We ran DFT-PBE on La3PbC (Pm-3m) and found that its volume is 29.3 Å³ per atom.
When hexagonal BaBiLi (P-62m) (+1% uniaxial strain along [0001]) is calculated with PBE+D3, the volume is 34.1 Å³ per atom.
We ran MACE-MPA-0 (machine-learned potential) on tetragonal AlLa2O6Ru (P4/mmm) (at 8 GPa) and found that its volume is 11.5 Å³ per atom.
We ran DFT-PBEsol on monoclinic Al7GaN8 (Cm) (at 5 GPa) and found that its volume is 10.3 Å³ per atom.